First-principles data

r2SCAN+rVV10 run on GaVF6 (space group R-3), (01-12) surface finished: semilocal electron affinity χ = E_vac − E_C = 6.43 eV, ionization energy (IE) calculated with a semilocal XC functional = 7.57 eV
DFT-r2SCAN run on L10 iron palladium finished: ΔH_f = -0.10 eV per atom
DFT-r2SCAN run on AlCuSTe (space group I212121, #24), (110) facet finished: E_surf = 0.40 J m⁻²
r2SCANh run on As8Ge16P24PbZn15 (space group P1, #1) finished: calculated band gap E_g = 1.06 eV
DFT-r2SCAN run on Mg6HfS8 (space group Fm-3m) finished: modulus of rigidity (G) = 47 GPa, elastic modulus (E) = 115 GPa
DFT-HSE06 run on BaO4Ra (space group Cmmm, #65) finished: calculated smallest direct gap = 3.94 eV
HSE06+D3 run on F48N16S15Te (space group Cm, #8) finished: calculated band gap E_g = 3.82 eV
DFT-r2SCAN run on Fe3Ga3Si2 (space group P-1, #2) finished: maximum local magnetic moment = 1.93 Bohr magnetons, magnetization = 0.00 T, modulus of the electron spin polarization P(E_F) = 0.00 %, ferromagnetic stabilization energy relative to the lowest competing magnetic order = -30 meV per magnetic atom